{"compound": "monoclinic Nb3AsP2", "space_group": "No. 8", "system": "42% unlike-species pairs, Cm ordering", "method": "PBE+D2", "remark": "doubtful: it includes the strain energy of another functional's geometry", "E_f [eV per atom]": -0.9}
{"compound": "monoclinic ordered W0.375Mo0.625N", "space_group": "No. 12", "method": "PET-OMAD-S (machine-learned potential)", "remark": "doubtful: the cells may differ in a second way, such as a distortion that only some of them made, so their differences needn't come from the stated change", "E_f [eV per atom]": -0.5}
{"compound": "hexagonal NiSc6Te2", "space_group": "No. 189", "method": "PBE", "remark": "doubtful: it includes the strain energy of another functional's geometry", "E_f [eV per atom]": -0.7}
{"compound": "ThO2", "space_group": "P42/mnm", "method": "r2SCAN", "E_f [eV per atom]": -4.0, "experiment": "ThO2 (Fm-3m): formation enthalpy -291.6 kcal/mol (298 K)"}
{"compound": "tetragonal LiZr", "space_group": "No. 129", "method": "rev-vdW-DF2", "remark": "doubtful: it includes the strain energy of another functional's geometry", "E_f [eV per atom]": 0.1}
{"compound": "rhombohedral FeTi2ScO6", "space_group": "No. 146", "method": "r2SCAN", "remark": "doubtful: it includes the strain energy of another functional's geometry", "E_f [eV per atom]": -3.0}
{"compound": "NaBBr4", "space_group": "Cmcm", "method": "r2SCAN", "remark": "doubtful: it includes the strain energy of another functional's geometry", "E_f [eV per atom]": -1.1}
{"compound": "HfGeO4", "space_group": "P-4m2", "method": "revPBE", "remark": "doubtful: it includes the strain energy of another functional's geometry", "E_f [eV per atom]": -2.1}
{"compound": "tetragonal TlBiTe2", "space_group": "No. 140", "method": "PET-MAD-S 1.6 (machine-learned potential)", "E_f [eV per atom]": -0.3}
{"compound": "Sn3Si5", "space_group": "R3m", "method": "PBEsol", "remark": "doubtful: it includes the strain energy of another functional's geometry", "E_f [eV per atom]": 0.1}
{"compound": "HgZnIn4O8", "space_group": "F-43m", "method": "PBE", "E_f [eV per atom]": -1.3}
{"compound": "tetragonal TaBiCa2O6", "space_group": "No. 123", "method": "PBEsol", "E_f [eV per atom]": -2.3}
{"compound": "monoclinic Ga2GeSiO7", "space_group": "No. 8", "method": "r2SCAN", "remark": "doubtful: it includes the strain energy of another functional's geometry", "E_f [eV per atom]": -2.2}
{"compound": "trigonal Al2CdSiO6", "space_group": "No. 164", "method": "rSCAN", "remark": "doubtful: it includes the strain energy of another functional's geometry", "E_f [eV per atom]": -2.5}
{"compound": "orthorhombic WSnO5", "space_group": "No. 31", "method": "PBE", "E_f [eV per atom]": -1.8}
{"compound": "cubic Al4CdZnO8", "space_group": "No. 216", "method": "LDA", "remark": "doubtful: it includes the strain energy of another functional's geometry", "E_f [eV per atom]": -3.0}
{"compound": "trigonal MgPbSb4O12", "space_group": "No. 162", "method": "PBEsol", "E_f [eV per atom]": -1.6}
{"compound": "orthorhombic SnGe2Te3", "space_group": "No. 71", "method": "PBEsol", "E_f [eV per atom]": -0.1}
{"compound": "orthorhombic Sn2CuAg5", "space_group": "No. 25", "method": "optB88-vdW", "remark": "doubtful: it includes the strain energy of another functional's geometry", "E_f [eV per atom]": 0.0}
{"compound": "trigonal TaVCN", "space_group": "No. 156", "method": "SevenNet-0 (machine-learned potential)", "E_f [eV per atom]": -0.6}
{"compound": "tetragonal Zr2MgN3Br", "space_group": "No. 123", "method": "PBEsol", "E_f [eV per atom]": -1.4}
{"compound": "GaAlSb2", "space_group": "F-43m", "method": "PBE", "remark": "doubtful: it includes the strain energy of another functional's geometry", "E_f [eV per atom]": -0.2}
{"compound": "trigonal InAl2Sc3N6", "space_group": "No. 157", "method": "PBEsol", "E_f [eV per atom]": -1.4}
{"compound": "monoclinic NbTaLu2O8", "space_group": "No. 3", "method": "LAK", "remark": "doubtful: it includes the strain energy of another functional's geometry", "E_f [eV per atom]": -3.5}